DFT results

r2SCAN+rVV10 run on isolated Ta atom on a single WS2 layer (remark: the adatom is metastable, as it's lower once it enters or rearranges the surface) finished: distance to the nearest S atom (at its lowest site) = 2.39 Å, height above the clean surface's outermost atom (at its lowest site) = 1.53 Å, Bader charge (at its lowest site) = 0.92 e, magnitude of its Hirshfeld spin moment (at its lowest site) = 2.85 μB